First-principles data

HSEsol predicts that MgYAgAu (I4/mmm) has a mean atomic volume of 20.3 Å³/atom. r²SCAN+SOC gives Li3YAs2 (P-3m1) an electron effective mass of 0.31 m0. PBEsol+DMFT gives rhombohedral ZrTi3Te8 (R-3m) a calculated energy band gap of 0.00 eV. PBEsol on HSE06 bands + spin-orbit coupling predicts that tetragonal InGaB2N4 (I-42m) (-1.6% axial strain in the [001] direction) has an orientation-averaged electron mobility at 300 K of 553.3 cm²/Vs, a μe along the stress axis at 300 K of 554.6 cm²/Vs, a mean electron mobility transverse to the applied stress at 300 K of 552.7 cm²/Vs, an isotropically averaged hole mobility (T = 300 K) of 93.24 cm²/Vs, a μp (∥ stress, 300 K) of 91.82 cm²/Vs and a mean transverse hole mobility μh (⊥ loading axis, T = 300 K) of 93.95 cm²/Vs. GGA-PBEsol predicts that TiAl3-type TaPt3 (remark: without LO-TO splitting) has an ω_max(Γ) of 171 cm^-1. GGA-PBEsol gives trigonal Hf3C2N (P-3m1) (sheared by +3.6% between the [0001] and [1-100] axes) a lowest zone-center optical phonon frequency (negative if imaginary) of 102.2 cm^-1. GGA-PBEsol predicts that Zn2AuCu (P4/mmm) (remark: without LO-TO splitting) has an ω_max(Γ) of 195 cm^-1. AM05 gives Sn2Cd2Se3Te (Pm) a near-Fermi-level density of states (DOS, window half-width ≈ 0.2 eV) of 0.100 states/eV per atom. MS-B86bl predicts that cubic CaIn3 (Fm-3m) has a formation energy of -0.25 eV/atom. DFT-LDA gives tetragonal NiAgIn4 (P4/mmm) a formation energy of -0.04 eV/atom. GGA-PBEsol predicts that TiSi3C4 (Amm2) (remark: doubtful) has an electron effective mass of 0.54 m0. MS-B86bl gives HgCd3STe3 (P3m1) (on the lattice of HgZn3STe3) a calculated energy band gap of 0.18 eV.